an independent-particle absorption spectrum (r²SCAN+U) gives Na4CuO3 in Immm a photovoltaic efficiency limit for an absorber thickness of 100 nm of 11.3 %.
an independent-particle absorption spectrum (r²SCAN+U) gives strontium copper tantalum oxide (Sr$_{2}$CuTaO$_{6}$) in C2/m a photovoltaic efficiency limit for an absorber thickness of 100 nm of 27.8 %.